Calculated properties

tausonite (O3SrTi), C_O, chemical potentials referenced to the elemental phases
functional: HSE06
remark: an unsure finite-size correction; not checked against measurements
formation energy for EF in the middle of the band gap: 1.66 eV
most stable charge state with the Fermi level at midgap: 6 e
formation energy (charge +6, Fermi level at VBM): -8.34 eV

H-terminated Ge(110) (apart from the reaction site), band of the Ge-H stretch of GeH bonded to three Ge (2 modes per cell) beside the reacting site before the step BH3(g) → BH2* + H* (at two bonded surface atoms (bare Ge and bare Ge)), in-plane cell area of 1.4 nm²
functional: rev-vdW-DF2
harmonic freq. (intensity-weighted avg.): 1938 cm⁻¹

NbP (space group I41md), isolated 1.09 nm thick (112) slab, 10 atomic layers thick, different top and bottom surfaces, ordered adsorption of O (3.4 atoms/nm²) on the Nb-terminated top only, conduction along [11-1] at 300 K
functional: r²SCAN
remark: not checked against measurements
ballistic Landauer conductance per width: 2.18 G₀/nm
G_ballistic/A: 0.154 ×10¹⁵ S/m²
ballistic conductance per area normalized to the bulk value: 4.36
electrical conductivity normalized to the bulk value for the same constant relaxation time: 2.32

reaction Co(EtCp)2* → Co(cyclo[C(CHCH3)CHCHCHCH])(EtCp)* + H* on Si-terminated CoSi2(111) precovered with 2.0 (EtCp) per nm², in-plane cell area 1.49 nm²
functional: RPBE//rev-vdW-DF2
remark: the layer rearranges into a higher form than its reference, and a lower one may exist; the search may have missed a lower arrangement of the layer; the reactant is unbound in this method, so this means little
forward barrier Ea,fwd, referenced to the adsorbed reactant: 2.52 eV

wurtzite GaN, Ca_Ga-Li_i associate, charge +1, spin 1/2, about Cs symmetry, nucleus: N with 3 Ga at 1.96 to 2.00 Å and 1 Ca at 2.17 Å, with the most spin
functional: DD-PBE0 on HSE06 geometries
¹⁴N Fermi contact hyperfine constant: 30.0 MHz
nitrogen-14 anisotropic hyperfine parameter (A∥ − a)/2: 34.7 MHz
¹⁴N quadrupole coupling constant e²qQ/h: 3.43 MHz
integrated spin magnetization in the atom's Voronoi volume: 0.722 electrons

gaseous MnEt(CO)4, name: tetracarbonyl(ethyl)manganese
functional: binary-encounter-Bethe (BEB) theory on Hartree-Fock orbitals with an ωB97M-V threshold
remark: not checked against measurements; its ionization threshold is unsure
maximum total electron-impact ionization cross section: 18.7 Å²
energy of the electron-impact ionisation cross-section maximum: 94 eV

amorphous indium gallium zinc oxide with an atomic ratio of In:Ga:Zn = 2:3:1, 10 O atoms (those within 4 Å of the defect) at an O vacancy (charge +2; the missing O was bonded to 2 In and 1 Ga; nearest metals In at 2.1 Å, In at 2.4 Å, Ga at 2.8 Å, Ga at 3.1 Å and Zn at 3.3 Å)
functional: r²SCAN
remark: not checked against measurements; a learned potential made the glass; includes a lasting rearrangement of the glass; without the cell's charged background, about 0.2 eV higher per unit of positive charge
mean initial-state chemical shift in O 1s binding energy with respect to the same sites in the defect-free host: 0.01 eV

chlorinated (0001) face of α-phase Al2O3 with surface densities of 5.1 nm⁻² for terminal Cl and 5.1 nm⁻² for μ-OH, etch step *AlCl + HCl(g) → *AlCl-Cl + H (on 1 O) (HCl splitting its H-Cl bond), simulation cell of 1.37 nm²
functional: r2SCAN+rVV10
remark: charges from the smooth valence density
transition-state Bader charge summed over all atoms of the incoming gas: -0.08 e
total Bader charge of the gas-derived atoms in the adsorbed product state: -0.10 e

non-crystalline Ga-Zn oxide of metal composition Ga:Zn = 1:5, O atom (bonded to 1 Ga and 3 Zn at 1.87 to 2.12 Å), defect-free, melt-quenched sample 5
functional: HSE06 on r2SCAN geometries
remark: such values missed their lab check; a learned potential made the glass
C_Q (e²qQ/h) of ¹⁷O: -3.17 MHz

TaSi2 (space group P6222), free-standing 1.75 nm thick (0001) film, 8 atomic layers, 300 K, current along [10-10]
functional: PBEsol + non-self-consistent spin-orbit coupling on rescaled r2SCAN geometries
remark: not checked against measurements
G_ball/W (ΔEF = -0.2 eV): 8.46 G₀/nm
G_ball/W (ΔEF = -0.1 eV): 9.37 G₀/nm
G_ball/W (ΔEF = +0.1 eV): 9.59 G₀/nm
G_ball/W (ΔEF = +0.2 eV): 9.32 G₀/nm

adsorbate-free Mo(110), C atom (bonded to 2 C and Co, and to Mo of the surface) of intact adsorbed dicobalt hexacarbonyl tert-butylacetylene, at a coverage of 0.65/nm²
functional: r2SCAN ΔSCF on r2SCAN+rVV10 geometries
remark: not checked against measurements; partly dissociated, with a bond stretched by over 18%
core-level C 1s binding-energy shift (relative to C bonded to 2 C and 2 Co in gaseous CCTBA, after adding the adsorbate-free surface's work function): -2.31 eV
initial-state part of the C 1s shift (relative to C bonded to 2 C and 2 Co in gaseous CCTBA, after adding the adsorbate-free surface's work function): 0.07 eV
final-state (screening) part of the C 1s shift (relative to C bonded to 2 C and 2 Co in gaseous CCTBA, after adding the adsorbate-free surface's work function): -2.38 eV

ZrF4(100) in the β phase, ligand transfer F* + Al(C2H5)3 → C2H5* + AlF(C2H5)2, which hands C2H5 to a top Zr atom (originally bonded to 6 F), surface area of 1.54 nm² per cell
functional: r2SCAN+rVV10
zero-point energy contribution to the activation energy from the adsorbed state: -0.02 eV
change in zero-point energy from the separated reactants to the transition state: 0.02 eV
ZPE correction to the adsorption energy before reaction: 0.03 eV

*BH3 → *BH2 + *H on Rh(211) predosed with chlorine to 5.6 atoms nm⁻², in-plane cell area 1.07 nm²
functional: harmonic transition-state theory on optB88-vdW//rev-vdW-DF2
remark: the same calculation in rev-vdW-DF2 missed its lab check on clean surfaces' barriers
log10(k1/s⁻¹), forward step, T = 200 °C: 13.0
log10(k1/s⁻¹), forward step, T = 300 °C: 13.1
log10(k1/s⁻¹), forward step, T = 400 °C: 13.1
common logarithm of the rate constant of the back reaction in s⁻¹ per site, at 300 °C and unit coverages: 9.5

fluorinated monoclinic HfO2(-111), with 18.3 F per nm², reaction Hf(SCH3)* + F* + CH3SH(g) → Hf(SCH3)2* + HF(g) at a top Hf atom (originally bonded to 6 F; already out on the surface, 6.3 Å from its lattice site), in a rebuilt form of the surface, 1.31 nm² cell
functional: rev-vdW-DF2//r2SCAN+rVV10
remark: not checked against measurements; includes a rearrangement of the surface; the surface has many rebuilt forms, and lower ones may exist; the surface is metastable, as it has a lower form
energy change on ligand uptake: -0.11 eV

cubic O3Y2, Ru_i migration, path: the lowest for long-range travel, charge +1
functional: GGA-PBEsol
remark: a change of spin could lower the barrier; the supercell may bias an open shell's anisotropy; not checked against measurements
lowest slope of migration energy vs. tensile biaxial strain in the (001) plane among hop orientations: -71 meV/%
highest slope of migration energy vs. tensile biaxial strain in the (001) plane among hop orientations: 18 meV/%
(∂Em/∂ε)_min over orientations, uniaxial stress along [110], tension positive: -78 meV/%
max. dE_m/dε over orientations (uniaxial stress ∥ [110], tensile ε > 0): 80 meV/%

gas-phase dissociation Mg(NEt2)(OH) → Mg(OH) + NEt2
functional: CCSD(T)//ωB97X-D3(BJ)
remark: not checked against measurements
bond dissociation energy at 0 K: 3.09 eV

Ga2O3 in the amorphous state, Ga atom (bonded to 4 O at 1.79 to 1.93 Å) (the higher in coupling of 2 such), defect-free, melt-quenched sample 6
functional: HSE06 on r2SCAN geometries
remark: such values missed their lab check; a learned potential made the glass
⁷¹Ga quadrupolar coupling constant C_Q: 21.7 MHz

interfacial Au in the Cu(111)/Al2O3(0001) coincidence interface (alpha polymorph of Al2O3, Al-terminated), lowest-energy site, one solute atom per 0.72 nm², 13:4 surface unit cell match, twist angle 13.9°, Al2O3 strain -4.2% and -4.2%
functional: r²SCAN
remark: an idealized interface, with no sites tried inside the Al2O3
smallest Au-Al spacing around the Au solute: 2.55 Å
smallest Au-Cu spacing around the Au solute: 2.58 Å
smallest Au-O spacing around the Au solute: 3.38 Å
net atomic charge of the Au solute (Bader): -0.89 e
Voronoi volume of the Au solute: 13.9 Å³

SnO2 (P42/mnm) at a substitutional I doping level of 5.7×10²⁰/cm³ (1.04% of O positions), periodic array of neutral dopants, undoped r2SCAN lattice, site symmetry m, no SOC
functional: LAK on r2SCAN geometries
remark: the same calculation in HSE06 missed its lab check; another form is close in energy, and other methods may prefer it
Burstein–Moss shift ΔEBM (undoped host, rigid bands, same electron concentration): 0.990 eV
optical mass for the same number of electrons added to the frozen bands of the undoped host: 0.350 m0
unscreened free-carrier plasma energy from rigid filling of the undoped host's conduction bands to the same electron concentration: 1.50 eV

IrSi (space group Pnma), vacancy-mediated Sb diffusion, at a Si lattice site with a paired Si vacancy, cell axes ordered b < a < c
functional: optB86b-vdW on r2SCAN geometries
remark: not checked against measurements
vacancy–solute binding energy, positive for attraction: 0.44 eV

MoP (space group P-6m2), Re_i
functional: r²SCAN
remark: not checked against measurements
Re defect formation energy (reference: elemental bulk Re): 7.49 eV

4H-SiC (space group P63mc), S on C's site next to vanadium (V, which isn't a vacancy) on Si's site, 4H polytype, charge +2, spin 1/2, on the quasi-cubic site of C and the quasi-cubic site of Si, about Cs symmetry, nucleus: Si with 4 C at 1.86 to 1.90 Å, 3.23 Å from the atom with the most spin, mean of 2 alike
functional: r2SCAN on HSE06 geometries
remark: the isotropic part lacks core polarization
isotropic HFCC of ²⁹Si: -7.65 MHz
anisotropic ²⁹Si hyperfine constant b (A∥ = a + 2b): -0.78 MHz

HfO4Si (space group I41/amd), La_Hf, charge +1, spin 1, about C1 symmetry, nucleus: O with 1 Si at 1.60 Å, 1 Hf at 2.12 Å and 1 La at 2.44 Å, 2.41 Å from the atom with the most spin
functional: PBEsol on HSE06 geometries
remark: the defect's images may have set the spin's place
¹⁷O isotropic hyperfine coupling constant: -1.48 MHz
¹⁷O anisotropic hfi parameter (A∥ − a)/2: -9.07 MHz
¹⁷O quadrupolar coupling constant CQ: 3.49 MHz
integrated spin magnetization in the atom's Voronoi volume: 0.109 electrons

AlNTi2 (space group P63/mmc), Cd_N
functional: r²SCAN
remark: not checked against measurements
dissolution energy of Cd with bulk Cd and N2 as reference states: 10.88 eV

one carbon atom introduced into the amorphous Mo2C structure, one supercell, lowest-energy site, neighbors Mo 2.06, Mo 2.09, Mo 2.11, Mo 2.13, Mo 2.13, Mo 2.23 Å
functional: r²SCAN
remark: a learned potential made the glass
net Bader charge of the carbon atom: -1.49 e
approximate partial volume of C: 6.0 Å³
maximum host-atom displacement (Mo atom): 0.22 Å

NV (space group P-6m2), vacancy-mediated Sn diffusion, substituting for N, as a complex with a vacant N site
functional: r²SCAN
remark: not checked against measurements; a structure wasn't relaxed in its final electronic state; an upper bound; activation energies built on it missed their lab check
in-plane migration barrier, (001) plane: 3.81 eV
upper bound on the migration barrier for three-dimensional diffusion: 4.12 eV
highest saddle-point energy for solute jumps, relative to the most stable solute–vacancy pair: 2.22 eV

1.56 at.% S-substituted Ge (Fd-3m, impurity density 6.8×10²⁰ cm⁻³), periodically repeated neutral dopants, lattice constants fixed at the undoped r2SCAN values, no SOC, L-point conduction band edge
functional: TASK on r2SCAN geometries
remark: not checked against measurements; the band edge that is followed isn't the host's outermost in this method; its carriers are neither clearly free nor bound
calculated doped-minus-undoped band gap difference using the host-like band edges: -0.022 eV

c-[C(O)CCH2CHCCCH2CH2]* + O* → c-[C(O)CCHCHCCCH2CH2]* + OH* on Ir(100)
functional: harmonic transition-state theory on optB88-vdW//rev-vdW-DF2
remark: the same calculation in rev-vdW-DF2 missed its lab check on barriers
log10 of the forward rate constant in s⁻¹ at 200 °C, per site at unit coverages: -0.4
log10 of the forward rate constant in s⁻¹ at 300 °C, per site at unit coverages: 2.0
log10 of the forward rate constant in s⁻¹ at 400 °C, per site at unit coverages: 3.7
common logarithm of the rate constant of the back reaction in s⁻¹ per site, at 300 °C and unit coverages: 1.0

monoclinic HfO2, C_O-Ta_Hf associate, most favourable atomic arrangement for each defect charge
functional: HSE06
remark: not checked against measurements
V_rel (q = +2, EF = VBM): 0.6 Å³
relaxation volume (charge state +2, electron reservoir at the CBM): 0.7 Å³

hydroxylated α-cristobalite SiO2(101) (single silanols, 4.9 OH/nm²), band of the Si-O stretch of OH bonded to Si (2 modes per cell) at the reacting site after the step Hf-O-H* + GaMe3 → Hf-O-GaMe2* + CH4 (earlier: HfCl4 binds at O-H and loses Cl as HCl, then H2O replaces the grafted group's Cl with OH, releasing HCl (three times)), in-plane cell area of 1.6 nm²
functional: GGA-PBEsol
remark: the product may have lower forms
⟨d⟩ of the stretching bonds: 1.622 Å

solid W(iPr-amd)(C5Me5)(C3H9NSi) (C3H9NSi has SMILES C[Si](C)(C)[N-2]), molecular solid, P21/c, 8 f.u. per primitive cell
functional: PBE0-D4//rev-vdW-DF2
remark: the same calculation in rev-vdW-DF2 missed its lab check on differences between like compounds
vibrationless sublimation energy Δ_subE at 0 K: 116.8 kJ/mol
approximate solid-to-gas enthalpy change at 298 K (static energy change − 2RT): 111.9 kJ/mol
van der Waals (D4) contribution to the static-lattice sublimation energy: 134.0 kJ/mol

anatase TiO2 (I41/amd) with Ta on 1.56% of the Ti sites (4.6×10²⁰ cm⁻³), periodic array of neutral dopants, at the undoped r2SCAN lattice, no spin-orbit coupling
functional: r²SCAN
remark: not checked against measurements
height of the Fermi level above the conduction band bottom in the undoped crystal with the same free-electron density and a uniform neutralising background: 0.212 eV